{"formula": "single In atom on suspended 1H-MoS2 monolayer with a nearest opposite-face pair of S vacancies at 6% biaxial tension", "case": "at its landing site", "xc": "r2SCAN+rVV10", "Bader charge on the In atom [e]": 0.26, "Hirshfeld spin moment of In [Bohr magnetons]": 0.14, "total magnetization [Bohr magnetons]": 1, "minimum In–Mo separation [Å]": 2.70}
{"formula": "nickel disilicide (NiSi2)", "sg": "Fm-3m, no. 225", "case": "nickel-site indium", "xc": "r2SCAN", "Bader charge on In [e]": 0.20, "atomic magnetic moment of indium [Bohr magnetons]": 0, "defect relaxation volume [Å³]": 26.9, "nearest In–Si separation [Å]": 2.60}
{"formula": "In2O3(111) (bixbyite, clean surface)", "case": "surface In atom (bonded to 5 O, and to N of the adsorbate; 1.0 Å below the adsorbate-free surface's top heavy atom; one of 2 alike) beside intact adsorbed SiMe2(NMe2)2, surface coverage 0.56 nm⁻²", "xc": "r2SCAN on r2SCAN+rVV10 geometries", "Bader effective charge of indium in the ground state [e]": 1.91, "In Bader charge (core-hole state, incl. hole charge) [e]": 2.32}
{"formula": "Ti2AlN", "sg": "P63/mmc", "case": "In migration by the vacancy mechanism, on Al's site, paired with a vacancy of Al", "xc": "r2SCAN", "QTAIM charge of In in the ground-state configuration [e]": -1.19, "magnetic moment of the indium atom in the minimum-energy configuration [Bohr magnetons]": 0.01, "ΔV_rel (ground state) [Å³]": 4.9, "shortest In-Ti distance in the lowest-energy state [Å]": 2.82, "shortest In-Al distance in the lowest-energy state [Å]": 2.98}
{"formula": "titanium monosilicide (TiSi)", "sg": "Pnma, no. 62", "case": "one added atom of indium, Si-site kick-out, with the displaced Si kept in the cell", "xc": "r2SCAN", "Bader charge on In [e]": -0.54, "atomic magnetic moment of indium [Bohr magnetons]": 0, "defect relaxation volume [Å³]": 28.4, "nearest In–Si separation [Å]": 2.46, "nearest In–Ti separation [Å]": 2.66}
{"formula": "dinickel silicide (Ni2Si)", "sg": "Pnma, no. 62", "case": "indium interstitial migration, cell setting with b < a < c", "xc": "r2SCAN", "QTAIM charge of In in the ground-state configuration [e]": 0.57, "magnetic moment of the indium atom in the minimum-energy configuration [Bohr magnetons]": 0, "ΔV_rel (ground state) [Å³]": 27.3, "shortest In-Ni distance in the lowest-energy state [Å]": 2.44, "shortest In-Si distance in the lowest-energy state [Å]": 2.74}
{"formula": "zinc-blende indium(III) phosphide", "sg": "F-43m, no. 216", "case": "indium-site silver, charge -2, atom: In with 4 P at 2.52 to 2.58 Å, 4.1 Å from the defect", "xc": "r2SCAN", "ground-state partial charge on indium from Bader analysis [e]": 0.81, "In Bader charge variation ΔQ with respect to the perfect lattice [e]": -0.01}
{"formula": "zirconium monocarbide (ZrC)", "sg": "Fm-3m, no. 225", "case": "indium interstitial migration", "xc": "r2SCAN", "QTAIM charge of In in the ground-state configuration [e]": -0.30, "magnetic moment of the indium atom in the minimum-energy configuration [Bohr magnetons]": 0, "ΔV_rel (ground state) [Å³]": 25.5, "shortest In-C distance in the lowest-energy state [Å]": 2.26, "shortest In-Zr distance in the lowest-energy state [Å]": 2.61}
{"formula": "RuAl", "sg": "Pm-3m", "case": "In migration by the vacancy mechanism, on Ru's site, paired with a vacancy of Ru", "xc": "r2SCAN", "Bader charge on In at the saddle point [e]": -0.29, "μ(In) at the transition state [Bohr magnetons]": 0, "transition-state relaxation volume [Å³]": 10.5, "nearest indium-aluminum distance at the transition state [Å]": 2.74, "nearest indium-ruthenium distance at the transition state [Å]": 2.85}
{"formula": "fluorinated m-HfO2(-111) slab with 18.3 F atoms per nm² of surface", "case": "In atom (bonded to 2 C, and to F of the surface) of intact adsorbed InMe3, surface coverage 0.76 nm⁻²", "xc": "r2SCAN on r2SCAN+rVV10 geometries", "remark": "the surface is metastable, as it has a lower form; partly dissociated, with a bond stretched by over 18%; at best metastable, as a reacted form is lower; a bond of the surface opens", "Bader effective charge of indium in the ground state [e]": 1.31, "In Bader charge (core-hole state, incl. hole charge) [e]": 1.68, "adsorbate Bader electron gain in the core-hole state (overstates charge transfer)": 0.17}
{"formula": "CuAu-I ordered InGaAs2", "sg": "P-4m2", "case": "Te on As's site, In and Ga in alternate (001) planes (the real alloy is mostly random), charge +1, atom: In with 3 As at 2.60 to 2.61 Å and 1 Te at 2.85 Å, 2.9 Å from the defect", "xc": "r2SCAN", "ground-state partial charge on indium from Bader analysis [e]": 0.70, "In Bader charge variation ΔQ with respect to the perfect lattice [e]": -0.01}